Computed values

| crystal | symmetry | case | method | remark | result |
|---|---|---|---|---|---|
| vacancy on the Ga site near the interface of SiO2 on both polar surfaces of GaN | - | GaN (0001) Ga-face against SiO2, interface 1, 5.9 Å into GaN, site bonded to 4 N | HSE06 hybrid DFT | one site in one model | net spin moment, q = -1 2 Bohr magnetons; shortest N-N distance across the vacancy in charge state -1 3.46 Å; Hirshfeld spin on the main spin-bearing atom, N, q = -1 0.75 Bohr magnetons |
| amorphous In-Ga-O with In:Ga = 1:5 | - | O atom (bonded to 2 Ga; 1.78 Å from the defect) at interstitial H (charge +1; as a hydroxyl; nearest metals Ga at 2.5 Å, Ga at 2.6 Å, In at 2.8 Å, Ga at 2.8 Å and In at 2.9 Å) | HSE06 on r²SCAN geometries | such values missed their lab check; a learned potential made the glass | ¹⁷O NMR quadrupolar coupling parameter C_Q -4.81 MHz |
| low-cristobalite SiO2(101) (single-silanol coverage: 4.9 nm⁻²) | - | band of the antisymmetric deformation of CH3 bonded to N (12 modes per cell) at the reacting site after the step Zn-O-H* + Hf(NMe2)4 → Zn-O-Hf(NMe2)3* + HNMe2 (earlier: ZnMe2 binds at O-H and loses Me as CH4, then H2O replaces the grafted group's Me with OH, releasing CH4), slab model with a cell area of 1.6 nm² | rev-vdW-DF2 | not checked against measurements; the product may have lower forms | out-of-plane IR intensity per cell 25 km/mol |
| bare cubic TaN(100), distorted | - | Cl atom (bonded to Ta, and to Ta of the surface; one of 4 alike) of intact adsorbed TaCl5, coverage 0.65 per nm² | RPBE ΔSCF on r²SCAN+rVV10 geometries | its lab check passed, but had no case like this; the thin slab distorts; the surface is metastable, as it has a lower form; the slab is probably too thin, so it may be 0.4 eV off | BE(Cl 2p3/2) relative to the Fermi edge with single-line experimental calibration 199.43 eV |
| β-Si3N4(0001) surface with 6.0 NH2/nm² and 6.0 NH/nm² | - | reaction Ni(CO)4 → Ni(CO)3* + CO (neutral ligand's displacement), 1.50 nm² simulation cell | transition-state theory on HSE06-D3(BJ)//r²SCAN+rVV10 | not checked against measurements | common logarithm of the rate constant in s⁻¹ for the adsorbed reactant to cross the barrier at 300 °C 5.7; common logarithm of the rate constant in s⁻¹ for the adsorbed reactant to cross the barrier at 400 °C 7.0 |
| elementary step HCOOH* → HCO* + OH* over Ru(0001) at a (Cp) precoverage of 1.3 per nm² | - | periodic surface cell of 1.59 square nanometres | r²SCAN+rVV10//rev-vdW-DF2 | the same calculation in rev-vdW-DF2 missed its lab check on clean surfaces' barriers | intrinsic activation energy of the surface step, from the adsorbed reactant 0.18 eV |
| SiClI3 + HI → SiI4 + HCl (gas-phase protonolysis) | - | - | ωB97M-V//ωB97X-D3(BJ) | - | κ_Eck at 100 °C for the highest-lying TS 1.1; κ_Eck at 200 °C for the highest-lying TS 1.1; κ_Eck at 300 °C for the highest-lying TS 1; κ_Eck at 400 °C for the highest-lying TS 1 |
| β-Ga2O3 | C2/m | Cd on Ga's site, in its lowest form at each charge | HSE06 hybrid DFT | the supercell may bias an open shell's anisotropy; not checked against measurements | dE_f/dε_∥ ((001) biaxial strain, tension positive, charge state +1, E_F = E_VBM) -130 meV/%; dE^f/dε under [100] uniaxial tension, charge state +1, E_F = E_V -12 meV/% |
| O vacancy in the interfacial region between HfO2 and the Ga-terminated GaAs(001) substrate | - | 0.1 Å into the GaAs from interface 1, the upper cation-terminated (001) face of GaAs against HfO2, total charge 0, reaction: the O vacancy + H2 → 2 H on its cations | r2SCAN meta-GGA | one path at one site in one model; not checked against measurements | ΔE_IS vs. neutral site + H2(g) 0.38 eV; saddle-point energy relative to the neutral site and H2 at infinite separation 1.83 eV |
| additional beryllium atom in the amorphous W4N matrix | - | seeded in the largest open-volume sites and relaxed, site-averaged | PBEsol on r²SCAN geometries | not checked against measurements; a learned potential made the glass; the glass settled further at some sites | incorporation energy with respect to bulk Be -0.40 eV |
| diffusion of the interstitial C along the coincidence interface of RuAl(110) with Ta-terminated WC-type TaN(0001) | - | 6:10 surface unit cells, twist angle 24.7°, in-plane strain in TaN of 1.6% and -0.5% | r2SCAN meta-GGA | this method missed its lab check; an idealized interface | defect segregation energy, E_seg, from the RuAl bulk to the boundary (negative for attraction) -1.26 eV |
| the aqueous conversion of [Ce(C2H6O7P2)(OH)(H2O)5]⁺ (dodecahedral, singlet, ligand bound by 2 phosphoryl O, protonated at alcohol O and phosphoryl O ×2) to [Ce(C2H6O7P2)(OH)(H2O)4]⁺ (capped trigonal prismatic, singlet, ligand bound by 2 phosphoryl O, protonated at alcohol O and phosphoryl O ×2) | - | balanced by liquid water; ligand, in any protonation state: 1-hydroxyethane-1,1-diphosphonate | PBE0-D3(BJ)/SMD//B3LYP-D4 with no outer waters | not checked against measurements | standard-state Gibbs free energy change (25 °C) 4.3 kJ/mol |
| CuAu-ordered Ga0.5Al0.5As | P-4m2 | Pd atom occupying an Al lattice site, chemically ordered alloy, growth conditions giving the lowest formation energy, Δμ(Pd) = -0.75 eV, Δμ(Al) = -1.11 eV with respect to elemental Pd and Al | r²SCAN with HSE06 band edges | not checked against measurements | defect formation energy of the +1 charge state for E_F at the valence band edge 1.91 eV; defect formation energy of the 0 charge state for E_F at the valence band edge 2.16 eV; defect formation energy of the -1 charge state for E_F at the valence band edge 3.04 eV; defect formation energy of the -2 charge state for E_F at the valence band edge 4.50 eV; defect formation energy of the -3 charge state for E_F at the valence band edge 6.39 eV; energy of defect formation with the Fermi level at the gap centre 2.12 eV |
| zincblende gallium arsenide | F-43m | antisite As on the Ga sublattice complexed with antisite Ga on the As sublattice, charge +1, spin 1/2, about Cs symmetry, nucleus: Ga with 4 As at 2.45 to 2.47 Å, 6.17 Å from the atom with the most spin, mean of 2 alike | HSE06 hybrid DFT | probably depends on the cell's size; sensitive to the k-mesh; the isotropic part lacks core polarization | gallium-69 contact hyperfine constant 13.9 MHz; dipolar hyperfine coupling T(⁶⁹Ga) (A∥ = A_iso + 2T) 6.67 MHz |
| MoI4* + Si* → MoI3* + SiI* on tetragonal MoSi2(110) with mixed Mo/Si termination | - | - | harmonic transition-state theory on r²SCAN+rVV10//rev-vdW-DF2 | the same calculation in rev-vdW-DF2 missed its lab check on barriers | log10 of the forward rate constant in site⁻¹ s⁻¹ at 200 °C and unit coverages 0.0; log10 of the forward rate constant in site⁻¹ s⁻¹ at 300 °C and unit coverages 2.2; log10 of the forward rate constant in site⁻¹ s⁻¹ at 400 °C and unit coverages 3.8; log10 of the site-normalized backward rate constant in s⁻¹ at unit coverages, 300 °C 9.8 |
| clean Si(001)-2×1, with its top two layers of Ge | - | band of the Ge-H stretch of GeH bonded to three Ge (one mode per cell) at the reacting site after the step AsH3(g) → AsH2* + H* (at the two atoms of one dimer (bare Ge and bare Ge)), slab model with a cell area of 2.4 nm² | GGA-PBEsol | the product may have lower forms | band position (harmonic approximation) 2003 cm⁻¹ |
| Ta at the coincidence interface of Rh(111) with Si-terminated 3C-SiC(111) | - | one solute atom per 0.75 nm², matched at 4:3 surface cells, rotated by 30°, SiC strained by 0.7% and 0.7% | r2SCAN meta-GGA | not checked against measurements; an idealized interface, with no sites tried inside the SiC; the conductor would break within itself first; includes a transfer of charge that parted faces wouldn't have | solute free-surface segregation energy, SiC fracture surface vs bulk Rh substitutional site (negative if favourable) 3.69 eV |
| Si2N2O | Cmc21 | interstitial Ar, in the lowest form on its migration path | r2SCAN meta-GGA | not checked against measurements | P_min (q = 0), lowest principal value of the elastic dipole tensor P_ij (P > 0 for expansion) 10.3 eV; intermediate principal elastic dipole component, charge 0 (sign convention: positive = expansive) 12.6 eV; highest principal component of the elastic dipole tensor, P_max (charge state 0, positive for expansion of the host) 15.6 eV |
| polar o-Hf0.5Zr0.5O2 with 6.25% of the cations replaced by Lu and 1.56% of the O sites left vacant as compensation | - | epitaxial constraint: polar phase (001), biaxial strain +2%, orientation of lowest energy for this phase, 1 SQS, Hf15Zr15Lu2O63 | r²SCAN+rVV10 | not checked against measurements | shortest axis of the pseudocubic unit cell 4.993 Å; middle pseudocubic lattice parameter 5.152 Å; longest pseudocubic lattice constant 5.360 Å |
| ordered Hf0.5Zr0.5O2 | Pc | La atom occupying a Zr lattice site complexed with a Ti atom occupying a Hf lattice site, alloy with ordered site occupancies, energetically preferred defect structure taken separately for each charge | HSE06 hybrid DFT | not checked against measurements | defect relaxation volume in charge state -2 at E_F = E_VBM 13.2 Å3; ΔV_rel (q = -2, E_F = E_C) 9.7 Å3 |
| wurtzite gallium nitride | - | Mn atom occupying a Ga lattice site complexed with a F interstitial, charge -1, spin 2, about Cs symmetry, nucleus: Mn with 1 F at 1.82 Å and 4 N at 1.95 to 2.08 Å, part of the defect and with the most spin | DD-PBE0 on HSE06 geometries | - | ∫(ρ↑ − ρ↓) dV over the atom's Voronoi cell 3.731 electrons |
| hafnium oxide | Pca21 | La atom occupying a Hf lattice site complexed with a Si atom occupying a Hf lattice site, lowest-energy configuration for each charge state | HSE06 hybrid DFT | not checked against measurements | change in defect formation energy at -1.5% volumetric strain under hydrostatic deformation, charge state -1, Fermi level at the VBM 322 meV; change in defect formation energy at +1.5% volumetric strain under hydrostatic deformation, charge state -1, Fermi level at the VBM -335 meV; ΔE_form (-2% biaxial strain, (001) plane, q = -1, E_F at VBM) 492 meV; ΔE_form (+2% biaxial strain, (001) plane, q = -1, E_F at VBM) -804 meV; ΔE^f (q = -1, E_F = E_v, σ ∥ [100], ε = -1%) 108 meV; ΔE^f (q = -1, E_F = E_v, σ ∥ [100], ε = +1%) -142 meV |
| reaction SiCl3OC(CH3)(CHC(CH3)(O))* ⟶ acac* + SiCl3* on a NiSi(010) slab terminated by Ni and Si (cell axes ordered b < a < c) | - | acac: acetylacetonate | harmonic transition-state theory on rev-vdW-DF2 | this method missed its lab check on barriers; a lower, chelated state may have been missed; the path may rise further; only an estimate, as no saddle converged | lg(k_fwd/s⁻¹) at 200 °C 8.3; lg(k_fwd/s⁻¹) at 300 °C 9.1; lg(k_fwd/s⁻¹) at 400 °C 9.6 |
| substitutional palladium on an tantalum site in a-Ta50C25N25 | - | unweighted average over sites | RPBE on r²SCAN geometries | not checked against measurements; a learned potential made the glass; some hops end in hardly any well; some hops differ from the host atom's; only 2 sites gave a value; sites were chosen for an easy hop of the host's atom | vacancy-hop activation energy relative to Ta self-diffusion (migration barrier difference minus binding energy) -1.05 eV |
| a-InGaZnO4 (low density, 5.53 g/cc) | - | In atom (bonded to 5 O; 3.87 Å from the defect) at an O vacancy with one H 2.2 Å away (charge -1; as H on metal; the missing O was bonded to 2 In and 1 Ga; the metals nearest to the vacant site are In at 1.4 Å, In at 1.9 Å, Ga at 2.9 Å, Zn at 3.0 Å and Ga at 3.1 Å) | LAK on r²SCAN geometries | such values missed their lab check, which had only other elements; a learned potential made the glass; it may ionize in a larger cell; metals trap two of the electrons, and in HSE06 such forms are almost never as stable as charge +1 | C_Q(¹¹⁵In) -245 MHz |
| hafnium silicate | I41/amd | P atom occupying a Si lattice site complexed with a Ti atom occupying a Hf lattice site, charge state -2, C1 symmetry | PBEsol at r²SCAN's lattice | - | average distance between the defect P atom and 3 neighboring O atoms 1.584 Å |
| wurtzite aluminum nitride | P63mc | Ca atom occupying an Al lattice site complexed with a Zr atom occupying an Al lattice site, charge -1, spin 1/2, about Cs symmetry, nucleus: N with 4 Al at 1.92 to 1.95 Å and 1 Zr at 2.73 Å, 2.73 Å from the atom with the most spin | PBEsol on HSE06 geometries | rough, as it's sensitive to the k-mesh | ¹⁴N isotropic hyperfine coupling constant 6.05 MHz; ¹⁴N dipolar HFCC A_dip (A∥ = A_iso + 2A_dip) 0.67 MHz |
| adsorbed Mn monomer on compressively strained Ti(0001) (1.5%, biaxial) | - | - | GGA-PBEsol | functionals disagree on its spin | d_TS(ad–Ti), shortest, lowest-barrier hop 2.42 Å; adatom height at the transition state of the easiest hop, relative to the clean surface's outermost atom 1.88 Å; adatom spin moment magnitude (Hirshfeld) at the lowest-barrier hopping saddle point 3.78 Bohr magnetons |
| Al substituting for Ga near the interface of Al2O3 on GaN(0001) | - | GaN (0001) Ga-face against Al2O3, interface 1, 3.5 Å into GaN, site bonded to 4 N | HISS | one site in one model; shallow levels aren't counted | charge state with the lowest formation energy at every Fermi level in the GaN gap 0.00 e |
| amorphous oxide with a metal composition of In:Ga:Zn = 4:2:3 | - | Zn atom (bonded to 4 O; to 5 O without the defect; 2.10 Å from the defect) at an O vacancy (charge 0; the missing O was bonded to 1 In, 1 Ga and 2 Zn; nearest metals Ga at 1.5 Å, Zn at 1.7 Å, Zn at 2.1 Å, In at 2.4 Å and Zn at 3.4 Å) | LAK on r²SCAN geometries | such values missed their lab check; a learned potential made the glass | electric quadrupole interaction constant C_Q(⁶⁷Zn) -21.5 MHz |
| amorphous oxide with a metal composition of In:Ga:Zn = 4:1:1 | - | O atom (bonded to 4 In; 3.89 Å from the defect) at an O vacancy (charge +2; the missing O was bonded to 3 In; nearest metals In at 2.3 Å, In at 2.4 Å, In at 2.8 Å, In at 3.6 Å and In at 3.6 Å) | LAK on r²SCAN geometries | such values missed their lab check; a learned potential made the glass; includes a lasting rearrangement of the glass | ¹⁷O NMR quadrupolar coupling parameter C_Q 4.00 MHz |
| Ir(111), with a quarter layer of O in fcc hollows (2×2) | - | band of the bend of CH bonded to two C and Pt (mixed with the bend of CH bonded to two C, Ir and Pt; the 2nd highest in wavenumber of 6 such; one mode per cell) at the reacting site after the step Pt(MeCp)Me3 → C9H15Pt* + H* (Pt(MeCp)Me3 dissociates at a C-H bond of the ring's methyl), 1.0 nm² cell | rev-vdW-DF2 | such values missed their lab check in r2SCAN+rVV10; the product may have lower forms | band position (harmonic approximation) 1211 cm⁻¹ |